First-principles data

formula & symmetry & case & method & remark & result & expt. \\
\hline
Fe2CoPd2 & I4mm & on the lattice of Fe2CoNi2 & PBEsol & - & mean nearest-neighbour distance 2.384 Å; mean distance d_avg of the 10 nearest atoms from the Pd site 2.476 Å & - \\
Mn5FeSn2 & Amm2 & -1.2% biaxial strain in the (010) plane & PET-OMat-S (machine-learned potential) & - & average volume per atom 14 Å3/atom & - \\
Ti2NbNiSi8 & Pmm2 & - & PET-OMat-S (machine-learned potential) & - & formation enthalpy -0.3 eV per atom & - \\
NaTiSSe & Pmm2 & - & PBEsol & - & net magnetization 0.2 μB per atom & - \\
ordered GeS0.5Se0.5 & P2_1/m & +1.5% shear strain between [100] and [010] & rev-vdW-DF2 & - & mean nearest-neighbour distance 2.493 Å; minimum distance from Se to its nearest neighbors 2.574 Å; maximum first-shell Se–neighbour separation r_max 2.597 Å & - \\
LiFeHfO4 & I-4m2 & - & r²SCAN & doubtful: it includes the strain energy of another functional's geometry & formation enthalpy -2.7 eV per atom & - \\
hexagonal GeSb2Te4 & - & - & optB88-vdW & - & mh* (harmonic average over directions) 0.065 m₀ & - \\
TaCo3 & P3m1 & at 5 GPa & PBEsol & - & crystal density 12.91 g/cm^3; mean nearest-neighbour distance 2.392 Å; shortest interatomic distance involving Co 2.255 Å & TaCo3 (α, Cu3Au type, Pm-3m) at ambient pressure: density 12.25 g/cm³ (X-ray density, metastable phase, X-ray diffraction) \\
Ge2SSe3 & C2 & -1.2% biaxial strain in the (001) plane & r²SCAN & - & electron effective mass 0.76 m₀ & - \\
HfZrN2 & P-6m2 & on the lattice of HfTiN2 & rSCAN & doubtful & Fermi velocity averaged over the Fermi surface 5.242 10⁵ m/s & - \\
Sn2CGe & Pmm2 & - & PBEsol & - & lattice constant a 3.248 Å; b-axis length 4.308 Å; unit-cell edge length c 6.055 Å; crystal density 6.312 g/cm^3; mean nearest-neighbour distance 2.231 Å; minimum distance from C to its nearest neighbors 1.978 Å & - \\
Co2InSn & P4mm & at 4 GPa & PET-OMat-S (machine-learned potential) & - & average volume per atom 16 Å3/atom & - \\
Si & - & - & r2SCAN+rVV10 & - & Voigt-Reuss-Hill Poisson ratio ν_VRH 0.219; Vickers hardness (empirical model) 10.33 GPa; polycrystalline longitudinal sound velocity 9.041 km s⁻¹; transverse wave speed cT in a polycrystalline solid 5.421 km s⁻¹; θD from elastic constants 657.5 K & Poisson's ratio 0.279, Knoop hardness 1150 kgf/mm² (diamond, 300 K), longitudinal speed of sound 8430 m/s, transverse speed of sound 5.32 km/s (298 K, quasi-isotropic), Debye temperature 645 K (single crystal, 280 K) \\
ordered Sn0.25Si0.75O2 & Imm2 & - & PBE & - & mh* (harmonic average over directions) 1.428 m₀; total-energy difference E − E(ordered Cmmm) 2.987 meV atom⁻¹ & - \\
ordered In0.5Ga0.5P & P3m1 & - & PBEsol & - & lowest q = 0 optical phonon frequency ν_opt (minus sign if imaginary) 44.96 1/cm & - \\
PbZrO3 & Amm2 & +1% uniaxial strain along [010] & PET-OMat-S (machine-learned potential) & - & E_strain 0.808 meV atom⁻¹; uniaxial stress (+ tensile, − compressive) 1.700 GPa & - \\